DFT results

Tl₃Bi₂MnSe₆ [C2/m, No. 12] by r2SCAN+rVV10 => magnitude of the Mn quadrupole coupling constant 4.66 MHz, max. NQR freq. (Mn) 1.40 MHz
LuCoO₂ [R3̄m, No. 166] by r2SCAN+U => magnitude of the Co quadrupole coupling constant 56.1 MHz, max. NQR freq. (Co) 12.0 MHz, electric field gradient Vzz at O 3.03 ×10²¹ V/m², quadrupole asymmetry parameter for oxygen 0.01, magnitude of the O quadrupole coupling constant 1.87 MHz, max. NQR freq. (O) 0.562 MHz
KGdTe₂ [R3̄m, No. 166] by r2SCAN+rVV10 => magnitude of the Gd quadrupole coupling constant 16.4 MHz, max. NQR freq. (Gd) 8.24 MHz, electric field gradient Vzz at Te -0.24 ×10²¹ V/m², quadrupole asymmetry parameter for tellurium 0.12
Sc₂ZrAlN [P4/mmm, No. 123] by r²SCAN => magnitude of the Zr quadrupole coupling constant 74.6 MHz, max. NQR freq. (Zr) 22.4 MHz, electric field gradient Vzz at Al 0.27 ×10²¹ V/m², quadrupole asymmetry parameter for aluminum 0.00, magnitude of the Al quadrupole coupling constant 0.943 MHz, max. NQR freq. (Al) 0.283 MHz
CuInTiSe₃ [Cmcm, No. 63] by r²SCAN => magnitude of the In quadrupole coupling constant 28.9 MHz, max. NQR freq. (In) 4.82 MHz, electric field gradient Vzz at Ti -1.84 ×10²¹ V/m², quadrupole asymmetry parameter for titanium 0.99, magnitude of the Ti quadrupole coupling constant 11.0 MHz, max. NQR freq. (Ti) 2.11 MHz
SrCuAlSi₂ [I4̄m2, No. 119] by r²SCAN => magnitude of the Cu quadrupole coupling constant 10.1 MHz, max. NQR freq. (Cu) 5.03 MHz, electric field gradient Vzz at Al -1.41 ×10²¹ V/m², quadrupole asymmetry parameter for aluminum 0.00, magnitude of the Al quadrupole coupling constant 5.00 MHz, max. NQR freq. (Al) 1.50 MHz
BaSr2Ag [Cmcm] by r²SCAN => magnitude of the Sr quadrupole coupling constant 7.72 MHz, max. NQR freq. (Sr) 1.27 MHz, electric field gradient Vzz at Ag -5.76 ×10²¹ V/m², quadrupole asymmetry parameter for silver 0.82
La₂CuTiSe₅ [Cmc2₁, No. 36] by r²SCAN => magnitude of the Ti quadrupole coupling constant 16.7 MHz, max. NQR freq. (Ti) 3.56 MHz
RbNaMnCl6 [P312] by r2SCAN+U+rVV10 => magnitude of the Na quadrupole coupling constant 1.30 MHz, max. NQR freq. (Na) 0.650 MHz, electric field gradient Vzz at Mn -0.104 ×10²¹ V/m², quadrupole asymmetry parameter for manganese 0.00, magnitude of the Mn quadrupole coupling constant 0.828 MHz, max. NQR freq. (Mn) 0.248 MHz
TiNbCr [Imma, No. 74] by r²SCAN => magnitude of the Nb quadrupole coupling constant 41.9 MHz, max. NQR freq. (Nb) 6.70 MHz, electric field gradient Vzz at Cr -1.73 ×10²¹ V/m², quadrupole asymmetry parameter for chromium 0.35, magnitude of the Cr quadrupole coupling constant 6.27 MHz, max. NQR freq. (Cr) 3.20 MHz
Rh2FeSb [I4/mmm] by r²SCAN => magnitude of the Sb quadrupole coupling constant 37.0 MHz, max. NQR freq. (Sb) 11.1 MHz
LaHfFe₁₀ [Pmmm, No. 47] by r²SCAN => magnitude of the Hf quadrupole coupling constant 1998 MHz, max. NQR freq. (Hf) 427 MHz